DFT results

Calculations on HgB2C8N8 [P-3m1] (0.5 GPa) with rev-vdW-DF2 yield an electron effective mass of 1.35 m_e. Calculations on PbSnS2 [Amm2] with rVV10 yield an electron effective mass of 0.24 m_e. With r2SCAN+rVV10, we obtain for WOBr4 [I4] ((001) in-plane biaxial strain of -2.25%, no out-of-plane cell relaxation) an electron effective mass of 0.91 m_e. With mTASK, we obtain for GaNaSe2 [Ibam] an electron effective mass of 0.37 m_e.